Calculated properties

We ran RPA@r²SCAN on Ti3B2O (No. 12) and found that its formation enthalpy is -1.26 eV per atom.
When GdMnRuGe2 (No. 119) is calculated with PBEsol (remark: not the ground state), the formation enthalpy is -0.60 eV per atom.
We ran MACE-MPA-0 (machine-learned potential) on Zn6N (P-31m) and found that its formation enthalpy is 0.16 eV per atom.
When C3H5AuFN (No. 11) is calculated with r²SCAN+D4+SOC, the formation enthalpy is -0.23 eV per atom.
We ran r2SCAN on Sc5Bi4S (I4/mmm) and found that its formation enthalpy is -1.04 eV per atom.
When RhMnSe4 (No. 12) is calculated with MACE-MPA-0 (machine-learned potential) (remark: doubtful: it includes the strain energy of another functional's geometry), the formation enthalpy is -0.41 eV per atom.
We ran MACE-MPA-0+D3(BJ) (machine-learned potential) on Li4H16As3PC4O12 (P1) and found that its formation enthalpy is -1.16 eV per atom.
When Zn2Pd3Pt3 (No. 47) is calculated with HSE06, the formation enthalpy is -0.40 eV per atom.
When Na2GaH5 (No. 123) is calculated with r2SCAN, the formation enthalpy is -0.06 eV per atom.
When CdBiAsO5 (No. 2) is calculated with PBEsol, the formation enthalpy is -1.35 eV per atom.
We ran PET-OMat-S (machine-learned potential) on IrNiCuAl (Pmmm) and found that its formation enthalpy is -0.39 eV per atom.
We ran HSE06 on MnFe3Co2Ni4 (No. 25) (remark: doubtful: it includes the strain energy of another functional's geometry) and found that its formation enthalpy is -0.09 eV per atom.
We ran PET-OMAD-S (machine-learned potential) on Sc8C2N2Se3S (C2/m) and found that its formation enthalpy is -1.60 eV per atom.
We ran r²SCAN+rVV10 on HfZr2STe5 (No. 8) (remark: doubtful: it includes the strain energy of another functional's geometry) and found that its formation enthalpy is -1.16 eV per atom.
We ran r²SCAN+D3(BJ) on VSeTe (No. 164) and found that its formation enthalpy is -0.59 eV per atom.
When Pb2Te5 (No. 12) is calculated with r2SCAN, the formation enthalpy is -0.17 eV per atom.
When Ni5Cu (No. 123) is calculated with RPA@PBEsol (remark: doubtful: it includes the strain energy of another functional's geometry), the formation enthalpy is -0.02 eV per atom.
When La3SeO3 (No. 148) is calculated with SevenNet-l3i5 (machine-learned potential), the formation enthalpy is -3.07 eV per atom.
When La2SiO2 (I4/mmm) is calculated with PBEsol, the formation enthalpy is -2.32 eV per atom.
We ran PET-OMat-S (machine-learned potential) on Mo4GaC2P (No. 187) and found that its formation enthalpy is -0.21 eV per atom.
We ran LDA on BaPb2Te3 (P-3m1) (remark: doubtful: it includes the strain energy of another functional's geometry) and found that its formation enthalpy is -0.78 eV per atom.
When TlRhCrO6 (No. 149) is calculated with PBEsol, the formation enthalpy is -1.12 eV per atom.
We ran PBEsol on MnCo2PtNi4 (P4/mmm) and found that its formation enthalpy is -0.02 eV per atom.
We ran PBEsol on SmFeSi (No. 129) and found that its formation enthalpy is -0.56 eV per atom.